First-principles data

At the r2SCAN+rVV10 level, CO adsorbed on AlN(0001), with OH on three in four of the top Al atoms and H2O on the rest (coverage 1.00 per nm², intact) (remark: the slab has an unscreened polarization field; the surface is metastable, as it has a lower form) shows a smallest interatomic distance between non-bonded adsorbate C and surface H atoms of 2.30 Å and a largest Δd(C-O) on adsorption of 0.000 Å.